When O on C's site near the interface of nitrided SiO2 on the polar faces of 4H-SiC (3.3 Å into the 4H-SiC from interface 1, the Si face, (0001), of 4H-SiC against nitrided SiO2) is calculated with TASK (remark: one site in one model; the same calculation in HSE06 missed its lab check), the transition level above valence band of 4H-SiC (+2/+1) is 1.74 eV and the transition level above valence band of 4H-SiC (+1/0) is 2.15 eV.